First-principles data

Crystal  Space group  System  Theory  Result
magnesia  -  rhodium incorporated on the magnesium sublattice, charge -1, spin 1, about Oh symmetry  PBEsol on HSE06 geometries  integrated spin density summed over all Mg sites 0.01 electrons; integrated spin density summed over all O sites 0.44 electrons; integrated spin density summed over all Rh sites 1.54 electrons
quartz (silicon dioxide)  No. 154  complex of magnesium incorporated on the silicon sublattice and magnesium incorporated on the silicon sublattice, spin-1/2 center with charge -1 and roughly C1 symmetry  DD-PBE0 on HSE06 geometries  integrated spin density summed over all Mg sites 0.00 electrons; integrated spin density summed over all O sites 1.00 electrons; integrated spin density summed over all Si sites 0.00 electrons